Calculated properties

Task: estimate the r2SCAN+rVV10 result for the trigonal MgHgBeS3(11-20) surface [P3m1] (7.7 Å thin film).
Answer: VBM depth below vacuum 6.0 eV

Task: estimate the PET-MAD-S 1.6 (machine-learned potential) result for a neutral Ag vacancy in Mg2LaAg [F-43m] (64-atom cell, from the pure elements).
Answer: ΔE_f 1.1 eV

Task: estimate the HSE06 result for Si substituting for Ge (4-fold site) in orthorhombic Ca2CuZn4Ge3 [C222] (site fraction 1/9).
Answer: mean density of states in a window of roughly ±0.4 eV centred on E_F 0.216 states/eV per atom

Q: What does HISS give for cubic CaCu4In [F-43m]?
A: The mean density of states in a window of roughly ±0.4 eV centred on E_F is 0.299 states/eV per atom.